First-principles data

Ga3NPAs (P3m1, No. 156) by HSE06 → calculated band gap 0.00 eV
AlAsO4 (F-43m, No. 216) by PET-OMat-S (machine-learned potential) → longitudinal speed of sound in a polycrystal 8.106 km/s, transverse speed of sound in a polycrystal 3.748 km/s, elastic Debye temperature 458.8 K
Zr2TaNbGe2 (Immm, No. 71) by HSE06 → density of states within about 0.2 eV of the Fermi level 0.365 states/eV per atom
CaPtAl3 (I4mm, No. 107) by PBEsol (remark: without LO-TO splitting) → top optical phonon 350 cm⁻¹
chalcopyrite CuBSe2, (001) biaxial strain, ε = +1% by r²SCAN+D3(BJ) → static permittivity 9.8
KAu2PSe4 (I222) by PBEsol → calculated band gap 0.55 eV
TeO2 (Fdd2, No. 43), +1% [010] uniaxial strain by HSE06 → calculated band gap 4.47 eV [lab value: unstrained TeO2 (amorphous): optical gap 3.79 eV (bulk glass)]
Rb2Na2MgZn3As4 (Fmm2, No. 42) by HSE06 → calculated band gap 0.88 eV
HfNbRuN3 (P312) by BEEF-vdW → density of states within about 0.4 eV of the Fermi level 0.584 states/eV per atom
V2ZnN (P6_3/mmc, No. 194) by MACE-MPA-0 (machine-learned potential) → bulk modulus 172 GPa
YMgAl4 (F-43m, No. 216) by r²SCAN (remark: doubtful: two programs disagree under PBEsol) → electron-phonon coupling constant λ 0.874
ZrTaB4 (Immm, No. 71) by HSE06 → calculated band gap 0.00 eV